cesium thallium titanium chloride (Cs2TlTiCl6) (R-3), neutral Cs vacancy, 30-atom cell by r²SCAN → total magnetization of the cell 2 μ_B
AgNCO (P21/m), Bi substituting for C, 1 in 8 by LDA → total magnetization of the cell 0.999 μ_B, largest on-site spin moment 0.420 μ_B
MnTe2S6 (C2/m), neutral F interstitial, 27-atom cell by LDA → total magnetization of the cell 10 μ_B, largest on-site spin moment 3.812 μ_B
Pb2Sn2SSe3 (P4mm), substitutional Bi impurity at the Se site (site 2 of 3), 1 in 12 by HSE06 (remark: doubtful) → total magnetization of the cell 0.000 μ_B, largest on-site spin moment 0.000 μ_B